{"formula": "bare m-WO3(001) surface", "case": "etch step CF4(g) → CF3 (on 1 O) + F (on 1 W) (CF4 breaking its C-F bond), A = 1.08 nm² per surface cell", "xc": "rev-vdW-DF2//r²SCAN+rVV10", "remark": "not checked against measurements", "adsorption energy before reaction (negative if bound) [eV]": -0.25, "reaction energy (from the separated reactants to the product) [eV]": -0.35}
{"formula": "NH-terminated TiN(111) with NH at every N site of the next layer", "case": "reaction N-TiI3* + NH3 → N-TiI2(NH2)* + HI (co-reactant's ligand exchange; following N-H* + TiI4 → N-TiI3* + HI; the grafted Ti is bonded to one N and two NH of the surface), lateral cell area of 0.93 nm²", "xc": "rev-vdW-DF2//r²SCAN+rVV10", "remark": "not checked against measurements; the reference surface isn't in its lowest form", "adsorption energy before reaction (negative if bound) [eV]": -0.73, "reaction energy (from the separated reactants to the separated products) [eV]": 1.22, "reaction energy (from the separated reactants to the separated products, at the best site found) [eV]": 0.84, "reaction energy (from the separated reactants to the adsorbed products, before desorption) [eV]": 0.96, "desorption energy of the gaseous product [eV]": 0.26}
{"formula": "rutile-structured SnO2(110) after surface fluorination to 9.3 F/nm²", "case": "ligand transfer F* + TiCl4 → Cl* + TiFCl3, which hands Cl to a top Sn atom (originally bonded to 5 O and 1 F), A = 1.29 nm² per surface cell", "xc": "HSE06-D3(BJ)//r²SCAN+rVV10", "remark": "not checked against measurements; sensitive to the slab's thickness", "adsorption energy before reaction (negative if bound) [eV]": -0.56, "reaction energy (from the separated reactants to the separated products) [eV]": -0.52, "reaction energy (from the separated reactants to the adsorbed products, before desorption) [eV]": -1.07, "desorption energy of the gaseous product [eV]": 0.55}
{"formula": "α-cristobalite SiO2(101) with 4.9 F per nm²", "case": "etch step (*O)2SiF2 + Cl2(g) → (*O)SiClF2 + *OCl (Cl2 breaking the Si-O back bond; once the site has reacted with 1 HF), 1.63 nm² cell", "xc": "HSE06-D3(BJ)//r²SCAN+rVV10 with a ωB97M-V cluster correction", "remark": "not checked against measurements", "adsorption energy before reaction (negative if bound) [eV]": -0.26, "reaction energy (from the separated reactants to the product) [eV]": 1.11}
{"formula": "fluorinated (111) surface of bixbyite Y2O3 (9.3 F per nm²)", "case": "etch step *YF2 + HF(g) → *YF2-F + H (on 1 O) (HF splitting its H-F bond), Y site with starting neighbours O 2.20, O 2.22, O 2.28, O 2.33, F 2.29, F 2.38 Å, cell area 1.94 nm²", "xc": "HSE06-D3(BJ)//r²SCAN+rVV10", "remark": "not checked against measurements; the surface has many forms, and lower ones may exist", "adsorption energy before reaction (negative if bound) [eV]": -0.80, "reaction energy (from the separated reactants to the product) [eV]": -1.53}
{"formula": "β-Si3N4(0001) with 6.0 NH2 and 6.0 NH per nm²", "case": "reaction N-Zr(NMe2)3* + N2H4 → N-Zr(NMe2)2(NHNH2)* + HNMe2 (co-reactant's ligand exchange; following N-H* + Zr(NMe2)4 → N-Zr(NMe2)3* + HNMe2; the grafted Zr is bonded to one NH and one NH2 of the surface), 1.50 nm² cell", "xc": "rev-vdW-DF2//r²SCAN+rVV10", "remark": "not checked against measurements; includes a rearrangement of the surface", "adsorption energy before reaction (negative if bound) [eV]": -0.82}
{"formula": "3C-SiC(001)-2×1 with H on all other surface sites", "case": "reaction Si2H6(g) → SiH3* + SiH3* (dissociative adsorption) at the two atoms of one dimer (bare Si and bare Si), lateral cell area of 1.52 nm²", "xc": "r²SCAN+rVV10", "remark": "not checked against measurements", "adsorption energy before reaction (negative if bound) [eV]": -0.65, "reaction energy (from the separated reactants to the product) [eV]": -3.04}
{"formula": "bare GaN(10-10) facet", "case": "reaction MeOH → OMe* + H* (dissociative adsorption), lateral cell area of 0.99 nm²", "xc": "r²SCAN+rVV10", "remark": "not checked against measurements", "adsorption energy before reaction (negative if bound) [eV]": -1.23, "reaction energy (from the separated reactants to the product) [eV]": -2.16, "reaction energy (from the separated reactants to the product, at the best site found) [eV]": -2.45}
{"formula": "clean AlSb(110)", "case": "reaction Al(CH3)3(g) → Al(CH3)2* + CH3* (dissociative adsorption; Al(CH3)2 goes to the Sb atom and CH3 to the Al atom) at two bonded surface atoms (bare Al and bare Sb), 1.61 nm² cell", "xc": "r²SCAN+rVV10", "remark": "not checked against measurements", "adsorption energy before reaction (negative if bound) [eV]": -1.21, "reaction energy (from the separated reactants to the product) [eV]": -1.38}
{"formula": "OH-terminated β-Ga2O3(010) with 5.8 terminal OH/nm² plus 5.8 bridging OH/nm²", "case": "reaction O-GaEt2* + O3 → O-GaEt(CH2CH2-OOOH)* (oxidant's insertion; following O-H* + GaEt3 → O-GaEt2* + C2H6; the grafted Ga is bonded to one O and one OH of the surface), lateral cell area of 1.37 nm²", "xc": "HSE06-D3(BJ)//r²SCAN+rVV10", "remark": "not checked against measurements; an electron probably moves on adsorption; the surface has already gained unpaired spins", "adsorption energy before reaction (negative if bound) [eV]": -1.14}
{"formula": "bare Ni(111)", "case": "reaction AlMe3 → AlMe2* + Me* (dissociative adsorption), 0.83 nm² cell", "xc": "RPBE//r²SCAN+rVV10", "remark": "not checked against measurements", "adsorption energy before reaction (negative if bound) [eV]": -0.09, "reaction energy (from the separated reactants to the product) [eV]": -0.41}
{"formula": "bare amorphous Al2O3 surface", "case": "ligand transfer O* + BBr3 → O-BBr2* + Br*, which hands Br to a top Al atom (originally bonded to 3 O), A = 1.11 nm² per surface cell", "xc": "rev-vdW-DF2//r²SCAN+rVV10", "remark": "not checked against measurements; one patch of a glass that a learned potential made", "adsorption energy before reaction (negative if bound) [eV]": -2.12, "reaction energy (from the separated reactants to the product) [eV]": -2.74}
{"formula": "amorphous Si2N2O with 1.7 NH2, 3.4 OH and 3.4 NH per nm²", "case": "reaction NH2* + H2O → OH* + NH3 (surface group's replacement), lateral cell size 1.18 nm²", "xc": "r²SCAN+rVV10", "remark": "not checked against measurements; one patch of a glass that a learned potential made", "adsorption energy before reaction (negative if bound) [eV]": -0.92, "reaction energy (from the separated reactants to the separated products, at the best site found) [eV]": -0.50}
{"formula": "hydroxylated wurtzite ZnO(0001), with 5.6 bridging OH per nm²", "case": "reaction O-H* + SiCl4 → O-SiCl3* + HCl (first ligand exchange), 1.08 nm² cell", "xc": "RPBE//r²SCAN+rVV10", "remark": "not checked against measurements; the polar slab has an unscreened field", "adsorption energy before reaction (negative if bound) [eV]": -0.29, "reaction energy (from the separated reactants to the separated products, at the best site found) [eV]": -0.46}
{"formula": "hydroxylated bixbyite In2O3(111), with 3.4 bridging OH per nm²", "case": "reaction O-ZnMe* + H2O → O-Zn(OH)* + CH4 (co-reactant's ligand exchange; following O-H* + ZnMe2 → O-ZnMe* + CH4; the grafted Zn is bonded to one O and one OH of the surface), 1.78 nm² cell", "xc": "RPBE//r²SCAN+rVV10", "remark": "not checked against measurements", "adsorption energy before reaction (negative if bound) [eV]": -0.46, "reaction energy (from the separated reactants to the separated products) [eV]": 0.18, "reaction energy (from the separated reactants to the separated products, at the best site found) [eV]": -0.48, "reaction energy (from the separated reactants to the adsorbed products, before desorption) [eV]": 0.25, "desorption energy of the gaseous product [eV]": -0.07}
{"formula": "Si0.5Ge0.5(100)(2×1) with two F per dimer (one on each atom)", "case": "etch step (*Si)2SiF2 + F2(g) → (*Si)SiF3 + *SiF (F2 breaking the Si-Si back bond; once the site has reacted with 1 F2), reacting Si initially bonded to two F (1.59, 1.59 Å) and two Si (2.33, 2.34 Å), breaking the 2.34 Å bond, cell area 1.22 nm²", "xc": "RPBE//r²SCAN+rVV10", "remark": "not checked against measurements; one random arrangement of the alloy", "adsorption energy before reaction (negative if bound) [eV]": 0.21, "reaction energy (from the separated reactants to the product) [eV]": -6.48, "reaction energy (from the separated reactants to the product, at the best site found) [eV]": -6.72}
{"formula": "bare InAs(110)", "case": "reaction AlMe3 → AlMe2* + Me* (dissociative adsorption), 1.57 nm² cell", "xc": "rev-vdW-DF2//r²SCAN+rVV10", "remark": "not checked against measurements", "adsorption energy before reaction (negative if bound) [eV]": -0.99, "reaction energy (from the separated reactants to the product) [eV]": -0.81, "reaction energy (from the separated reactants to the product, at the best site found) [eV]": -0.85}
{"formula": "bare (010) face of alpha-phase MoO3", "case": "ligand transfer O* + TaF5 → O-TaF4* + F*, which hands F to a top Mo atom (originally bonded to 6 O), A = 1.29 nm² per surface cell", "xc": "r²SCAN+rVV10", "remark": "not checked against measurements; the slab may be too thin", "adsorption energy before reaction (negative if bound) [eV]": -0.80, "reaction energy (from the separated reactants to the product, at the best site found) [eV]": -0.29}
{"formula": "Si(100)-(2×1), with one Cl on each dimer atom", "case": "etch step Cl2(g) → Cl (on the site's neighbour Si and the site's own Sn) + Cl (on the site's own Sn), with the surface's Si-Sn (the named bond) parted (the first reaction of Cl2 near the Sn-Si back bond of (*Si)2SnCl2; once the site has reacted with 1 Cl2; Sn in place of the reacting Si atom), 1.18 nm² cell", "xc": "HSE06-D3(BJ)//r²SCAN+rVV10", "remark": "not checked against measurements; includes the strain of a crowded layer", "adsorption energy before reaction (negative if bound) [eV]": -0.24, "reaction energy (from the separated reactants to the product) [eV]": -2.04}
{"formula": "AlN(10-10) with NH2 and H coadsorbed on all surface Al and N sites, respectively (one per site)", "case": "reaction N-AlCl2* + NH2 → N-AlCl(NH2)* + Cl (ligand's substitution by a radical; following N-H* + AlCl3 → N-AlCl2* + HCl; the grafted Al is bonded to one N and two NH2 of the surface), lateral cell size 0.93 nm²", "xc": "RPBE//r²SCAN+rVV10", "remark": "not checked against measurements", "adsorption energy before reaction (negative if bound) [eV]": -0.04, "reaction energy (from the separated reactants to the separated products) [eV]": 0.75, "reaction energy (from the separated reactants to the adsorbed products, before desorption) [eV]": -0.26, "desorption energy of the gaseous product [eV]": 1.01}
{"formula": "CaF2 (111)", "case": "ligand transfer F* + Hhfac → hfac* + HF, which hands hfac to a top Ca atom (originally bonded to 7 F), A = 1.52 nm² per surface cell", "xc": "rev-vdW-DF2//r²SCAN+rVV10", "remark": "not checked against measurements", "adsorption energy before reaction (negative if bound) [eV]": -0.66, "reaction energy (from the separated reactants to the separated products) [eV]": 0.29}
{"formula": "anatase TiO2(001) surface hydroxylated with 4.7 singly coordinated (terminal) OH per nm²", "case": "reaction O-H* + MgCp2 → O-Mg(C5H5)* + CpH (first ligand exchange), lateral cell area of 1.28 nm²", "xc": "RPBE//r²SCAN+rVV10", "remark": "not checked against measurements; a structure isn't fully relaxed", "adsorption energy before reaction (negative if bound) [eV]": 0.32}
{"formula": "H-passivated InN(000-1)", "case": "reaction NH2(g) + H* → NH3(g) (abstraction by a radical) at a surface N atom, θ_H = 0.75 ML, cell area 1.30 nm²", "xc": "RPBE//r²SCAN+rVV10", "remark": "not checked against measurements", "adsorption energy before reaction (negative if bound) [eV]": -0.24, "reaction energy (from the separated reactants to the separated products) [eV]": -0.23, "reaction energy (from the separated reactants to the adsorbed products, before desorption) [eV]": -0.33, "desorption energy of the gaseous product [eV]": 0.10}
{"formula": "H/Ge(110) at a coverage of one H on every top-layer Ge atom", "case": "etch step (*Ge)(*GeH)Ge(OH)2 + HF(g) → (*Ge)GeF(OH)2 + *GeH2 (HF breaking the Ge-Ge chain bond; once the site has reacted with 1 H2O), 1.36 nm² slab model", "xc": "HSE06-D3(BJ)//r²SCAN+rVV10", "remark": "not checked against measurements", "adsorption energy before reaction (negative if bound) [eV]": -0.58, "reaction energy (from the separated reactants to the product) [eV]": 0.39, "reaction energy (from the separated reactants to the product, at the best site found) [eV]": 0.09}